Simulation summary

HSE06 predicts that iodine on the tellurium site (I_Te) (6-fold site) in a sheet of Bi3Te4 (dopant: I, 25%) (remark: doubtful) has a density of states within about 0.4 eV of the Fermi level of 0.477 states/eV per atom.

HSE06 gives Ge substituting for Ga in SrCuGa2Al (I-4m2) (1 in 10) a substitution energy of -0.3 eV.

HSEsol predicts that a (010)-oriented surface of ordered Hg0.4Zn0.6Te (Cm) (4.4 Å thick) (remark: doubtful: the step to a band edge, which was taken from another method's bands, may not hold here) has an electron affinity of 3.3 eV.

r2SCAN+rVV10 gives a sheet of platinum disulphide (PtS2) (Pbca) (N = 4 layers) an electron affinity of 4.0 eV.

r2SCAN predicts that Li5ZnCu (C2) has a calculated band gap of 0.0 eV.

PBEsol predicts that Ni substituting for Mn (site 1 of 2) in RuMn3S6 (R-3) (1 in 9) (remark: not the ground state) has a substitution energy of 1.1 eV.

HSE06 gives a (100)-oriented surface of Ni5In (Cmmm) (3.6 Å thick) a density of states within about 0.2 eV of the Fermi level of 0.315 states/eV per atom, a spin polarisation near the Fermi level of -22.17 % and a largest spin moment on one atom of 1.030 μB.

HSE06 predicts that the neutral silver vacancy (V_Ag) (5-fold site) in Sr2Ag3InGa4 (P-4m2) (30-atom supercell) has a density of states within about 0.4 eV of the Fermi level of 0.413 states/eV per atom.